DFT results

| Formula | Symmetry | Method | Elastic stiffness c44 [GPa] | Poisson's ratio from the Hill-averaged bulk and shear moduli | Polycrystalline longitudinal sound velocity [km s⁻¹] | Isotropic aggregate V_S [km s⁻¹] | Debye temperature Θ_D from the average sound velocity [K] |
|---|---|---|---|---|---|---|---|
| PtNiCu6 | P4/mmm, tetragonal | PET-OMat-S (machine-learned potential) | 90.40 | 0.343 | 4.711 | 2.303 | 334.8 |